When the CrB4(001)/BP(110) interface is calculated with r2SCAN+rVV10, the shortest film–substrate distance is 1.76 Å and the dipole-induced potential shift at the interface is -0.76 eV.

We ran r2SCAN+rVV10 on the TiAl3(101)/V2O5(001) interface and found that its shortest film–substrate distance is 1.72 Å and its dipole-induced potential shift at the interface is -2.74 eV.

We ran r2SCAN+rVV10 on P42/n Nb3Si(110) on P21 Te2O5(001) and found that its shortest film–substrate distance is 1.88 Å and its dipole-induced potential shift at the interface is -0.95 eV.

When the Ti3Al(10-10)/CrN(100) interface is calculated with r2SCAN+rVV10, the shortest film–substrate distance is 1.99 Å.

When the Nb3Te(110)/TiNiSn(110) interface is calculated with r2SCAN+rVV10, the shortest film–substrate distance is 2.45 Å and the dipole-induced potential shift at the interface is -0.71 eV.

We ran r2SCAN+rVV10 on the ZrGe(001)/BeO(10-10) interface and found that its shortest film–substrate distance is 2.47 Å and its dipole-induced potential shift at the interface is 0.62 eV.

We ran r2SCAN+rVV10 on I4/mmm TiAl3(101) on P42/mnm CoF2(101) and found that its shortest film–substrate distance is 1.81 Å and its dipole-induced potential shift at the interface is -0.49 eV.

We ran r2SCAN+rVV10 on the NiAl(110)/MgAl2Se4(0001) interface and found that its shortest film–substrate distance is 3.50 Å and its dipole-induced potential shift at the interface is 0.40 eV.

We ran r2SCAN+rVV10 on I4/m Nb5Se4(110) on I4/mmm Ba2ZrS4(001) and found that its shortest film–substrate distance is 2.60 Å and its dipole-induced potential shift at the interface is 0.37 eV.

When the NbRu(101)/ZnTe(100) interface is calculated with r2SCAN+rVV10, the shortest film–substrate distance is 2.44 Å and the dipole-induced potential shift at the interface is 0.67 eV.

We ran r2SCAN+rVV10 on the TaNi2(001)/Ag2ZnSiS4(010) interface and found that its shortest film–substrate distance is 2.20 Å and its dipole-induced potential shift at the interface is 0.20 eV.

When the Sn(110)/SiB3(010) interface is calculated with r2SCAN+rVV10, the shortest film–substrate distance is 2.27 Å and the dipole-induced potential shift at the interface is -1.49 eV.

When the ScAl3(110)/MgAl2O4(110) interface is calculated with r2SCAN+rVV10, the shortest film–substrate distance is 2.02 Å and the dipole-induced potential shift at the interface is -0.02 eV.

We ran r2SCAN+rVV10 on the As(0001)/WS2(0001) interface and found that its shortest film–substrate distance is 3.54 Å and its dipole-induced potential shift at the interface is -0.06 eV.

We ran r2SCAN+rVV10 on the RuAl(111)/NiTiO3(0001) interface and found that its shortest film–substrate distance is 2.03 Å and its dipole-induced potential shift at the interface is 0.57 eV.

When the CaZnF4(001)/Si3Ge(110) [diamond structure (100)] interface is calculated with r2SCAN+rVV10, the shortest film–substrate distance is 1.72 Å and the dipole-induced potential shift at the interface is -1.32 eV.